Computed values

Compound & Symmetry & System & Functional & Remark & Result \\
\hline
AsGe5P5Si & #8 & atomically thin sheet, 1-layer-thick film & PBE+D3(BJ) & - & theoretical smallest direct gap 1.696 eV \\
Al2GaLi3O6 & #12 & (010) surface, thickness t = 12.8 Å & DFT-PBE & doubtful: it includes the strain energy of another functional's geometry & surface energy 1.89 J/m² \\
O10Ta3V & #38 & Mo incorporated on the Ta sublattice (site 3 of 3), 1 out of 9 & DFT-r2SCAN & - & net spin moment of the cell 1 μB \\
GeMoSi3W & #38 & (010) surface, thickness t = 4.6 Å & DFT-r2SCAN & - & surface energy 2.11 J/m² \\
CuSn & - & (10-10) surface slab, with a thickness of about 7 Å & DFT-PBE & - & density of states within about 0.2 eV of the Fermi level 0.519 states/eV per atom \\
InGa2AlO6 & R3 & - & DFT (LDA) & - & volume 9.8 Å³ per atom \\
Al2As2InSb & #44 & (100) surface, thickness t = 8.4 Å & DFT-r2SCAN & - & electron affinity 4.00 eV \\
CdSnAs2 (cadmium tin arsenide) & #166 & Al incorporated on the Sn sublattice, 1 out of 7 & optB88-vdW & doubtful: it includes the strain energy of another functional's geometry & substitution energy -0.51 eV \\